Calculated properties

When the (001) surface of B20 NiSi in P213 (11.2 Å film) is calculated with MACE-MPA-0 (machine-learned potential), the E$_{surf}$ is 1.24 J m-2.
When Pd$_2$NiTe$_2$(010) in Ibam (film 16.9 angstroms in thickness) is calculated with MACE-MPA-0 (machine-learned potential), the E$_{surf}$ is 0.18 J m-2.
When the (100) surface of Zr2Rh2In in P4/mbm (3.7 Å film) is calculated with PET-OMat-S (machine-learned potential), the E$_{surf}$ is 1.62 J m-2.
We ran r2SCAN+SOC on Ti$_2$AgAl$_3$(010) in Cmmm (film 18.6 angstroms in thickness) and found that its E$_{surf}$ is 1.98 J m-2.
We ran SevenNet-0 (machine-learned potential) on Pd$_5$Cu$_2$Sb(100) in I4/mmm (film 6.1 angstroms in thickness) and found that its E$_{surf}$ is 1.19 J m-2.
When CaLaCuGa(110) in F-43m (film 10.2 angstroms in thickness) is calculated with HSE12s (remark: doubtful: it includes the strain energy of another functional's geometry), the E$_{surf}$ is 0.79 J m-2.
When the (100) surface of Y2ZrCo2 in Immm (5.6 Å film) is calculated with DFT (r2SCAN), the E$_{surf}$ is 1.56 J m-2.
When ZnGa$_4$As$_4$S(11-20) in R3m (film 7.9 angstroms in thickness) is calculated with MACE-MPA-0 (machine-learned potential), the E$_{surf}$ is 0.52 J m-2.
We ran DFT (LDA) on monoclinic aluminum niobate(110) (film 7.2 angstroms in thickness) (remark: doubtful: it includes the strain energy of another functional's geometry) and found that its E$_{surf}$ is 1.10 J m-2.
We ran DFT (LDA) on Au$_6$Cu$_7$(10-11) in R-3m (film 4.2 angstroms in thickness) (remark: doubtful: it includes the strain energy of another functional's geometry) and found that its E$_{surf}$ is 1.88 J m-2.
When double perovskite Ca$_2$NiWO$_6$(010) (film 8.3 angstroms in thickness) is calculated with HSEsol (remark: doubtful: it includes the strain energy of another functional's geometry), the E$_{surf}$ is 1.49 J m-2.
When BaNi$_2$Si(11-20) in R-3m (film 12.0 angstroms in thickness) is calculated with hybrid DFT (HSE06) (remark: doubtful: it includes the strain energy of another functional's geometry), the E$_{surf}$ is 0.97 J m-2.
We ran DFT (LDA) on TiRuRhZn(110) in F-43m (film 6.4 angstroms in thickness) (remark: doubtful: it includes the strain energy of another functional's geometry) and found that its E$_{surf}$ is 2.59 J m-2.
We ran DFT (r2SCAN) on Pt$_2$NiCuAl$_6$(11-20) in P3m1 (film 8.3 angstroms in thickness) and found that its E$_{surf}$ is 1.55 J m-2.
We ran rVV10 on Y$_3$PdCu$_2$(110) in P4/mmm (film 4.9 angstroms in thickness) (remark: doubtful: it includes the strain energy of another functional's geometry) and found that its E$_{surf}$ is 1.15 J m-2.
When In$_3$P$_2$Sb(110) in Cmc2$_1$ (film 12.7 angstroms in thickness) is calculated with vdW-DF3-opt2 (remark: doubtful: it includes the strain energy of another functional's geometry), the E$_{surf}$ is 0.53 J m-2.